Simulation summary

Q: What does HSE06 give for MnMo2S4 (C2/m)?
A: The calculated band gap is 1.09 eV.